Calculated properties

Within LDA (VWN), 2H-tin disulfide in P-3m1 (-2% isotropic strain within the (0001) plane) is found to have a hole effective mass (harmonic mean over directions) of 0.528 m0.
rock-salt lithium chloride (+1.2% isotropic strain within the (001) plane) was studied in r2SCAN (remark: doubtful), where its hole effective mass (harmonic mean over directions) equals 1.147 m0.
Within revPBE+D3(BJ), tetragonal ordered Ge0.5Si0.5C in P-4m2 is found to have a hole effective mass (harmonic mean over directions) of 0.427 m0.
Experimentally, unstrained ZnSe (F-43m) has a hole mass of 0.6 m_e (density-of-states). Within PBE, zinc-blende ZnSe (-1% strain applied along the [001] axis) is found to have a hole effective mass (harmonic mean over directions) of 0.208 m0, a total energy per atom referenced to zero strain of 0.341 meV atom⁻¹ and an axial stress under uniaxial loading (tensile positive) of -0.456 GPa.